Computed values

tetragonal CsN3 [I4/mcm] (compare: mixture) was studied in BEEF-vdW against the same mixture, where its reaction energy for formation from competing phases with the BEEF-vdW functional equals 18 meV atom⁻¹.
BaLi₂I₄ [P4/nbm] (compare: mixture) was studied in BEEF-vdW against the same mixture, where its reaction energy for formation from competing phases with the BEEF-vdW functional equals -9 meV atom⁻¹.